Calculated properties

With transition-state theory on rev-vdW-DF2//r²SCAN+rVV10, we obtain for the reaction [C4H10O3Si]H* + RuO4 → [C4H10O3Si]ORuO2(OH)* at a full inhibitor layer of butyltrihydroxysilane (bound by Si(nBu)(OH)3 → SiC4H11O3* + ½ H2; 5.6 per nm²) on clean (100) surface of TiN (A = 1.78 nm², P = 10 Pa) (remark: not checked against measurements; with estimated vibrations) a log10 of the net rate per site in s⁻¹ at 150 °C, ignoring competing reactions of -8.8, a log10 of the net rate per site in s⁻¹ at 250 °C, ignoring competing reactions of -7.3 and a log10 of the net rate per site in s⁻¹ at 350 °C, ignoring competing reactions of -6.2.
With transition-state theory on HSE06-D3(BJ)//r²SCAN+rVV10, we obtain for the reaction N-H* + HfCl4 → N-HfCl3* + HCl on aminated (001) surface of monoclinic HfO2 with bridging NH2 and OH densities of 3.8 and 3.8 nm⁻², respectively (A = 1.06 nm², P = 10 Pa) (remark: r2SCAN+rVV10 missed its lab check on sticking probabilities; the slab has a lower form; with estimated vibrations) a log10 of the surface reaction rate constant relative to the adsorbed state, k in s⁻¹, T = 250 °C of -0.3.
Calculations on the reaction W(CO)6 → W(CO)5* + CO* at a full inhibitor layer of butanethiol (bound by BuSH → C4H9S* + ½ H2; 6.1 per nm²), less one molecule per cell, on bare W(110) (1.48 nm² cell, gas at 10 Pa) with transition-state theory on r²SCAN+rVV10 (remark: not checked against measurements; a structure isn't fully relaxed; an upper limit; from a constrained structure, not a true saddle; the final products' energy is unknown; the reference layer relaxed to a lower form; the top may be a constrained point on the way into the layer; the true top may be higher; with estimated vibrations) yield a log10 of the net rate per site in s⁻¹ at 150 °C, ignoring competing reactions of -25.1, a log10 of the net rate per site in s⁻¹ at 250 °C, ignoring competing reactions of -20.4 and a log10 of the net rate per site in s⁻¹ at 350 °C, ignoring competing reactions of -17.2.
Calculations on the reaction Ru(tmm)(CO)3 → Ru(tmm)(CO)2* + CO* (Ru(tmm)(CO)3 = tricarbonyl(trimethylenemethane)ruthenium) at a full inhibitor layer of aniline (bound by aniline → C6H6N* + ½ H2; 3.7 per nm²) on bare Cu(110) (1.08 nm² cell) with r²SCAN+rVV10 (remark: not checked against measurements) yield a reaction energy with the products still adsorbed, referenced to the separated reactants of -0.03 eV.
Calculations on H2O adsorbed on a full inhibitor layer of pivalic acid (bound by tBuCOOH → C5H9O2* + ½ H2; 3.8 per nm²) on bare Ru(0001) (1.57 nm² cell) with r²SCAN+rVV10 yield a nearest-neighbor distance from the molecule's O to surface Ru of 2.21 angstrom, a nearest-neighbor distance from the molecule's H to surface O of 1.77 angstrom and a sum of the Bader net atomic charges over the adsorbed molecule of 0.06 e.
With transition-state theory on rev-vdW-DF2//r²SCAN+rVV10, we obtain for the reaction Ru(EtCp)* + H2 → RuH(EtCp)* + H* (with that H on an atom that held the fragment) on methylated amorphous SiO2 (a model of SiOCH), with 2.8 Si-CH3 and 1.4 OH per nm², carrying the product of O-H* + Ru(EtCp)(NC4H4) → O-Ru(EtCp)* + pyrrole (A = 1.45 nm², P = 10 Pa) (remark: not checked against measurements; one patch of a glass that a learned potential made; the reference surface relaxed to a lower form; the slab may have a lower form) an E_a(from adsorbed state, 250 °C) in the Arrhenius rate law of 0.97 eV, a log10 of the surface reaction rate constant relative to the adsorbed state, k in s⁻¹, T = 250 °C of 3.7 and a log10 of the site-normalised forward rate (s⁻¹) at 250 °C, reverse step neglected of -3.2.